First-principles data

We ran r2SCAN meta-GGA on Bi substituting for Ge in CaB2GeO6 [R-3] (1 in 4) and found that its total magnetization of the cell is 1 Bohr magnetons and its largest atomic spin magnetic moment is 0.171 Bohr magnetons.
We ran r2SCAN meta-GGA on the (11-20) surface of Cd5STe4 [R3m] (9.0 Å film) and found that its theoretical E_gap is 1.80 eV.